Simulation summary

When the F-H complex (off-center substitutional F at the Mo site, interstitial H) in Mo (space group Im-3m) (108-site supercell, F–H distance 2.13 Å, no shared host neighbors, F coordinated by 5 Mo and H by 3 Mo) is calculated with DFT-r2SCAN, the minimum H-Mo distance is 1.89 Å.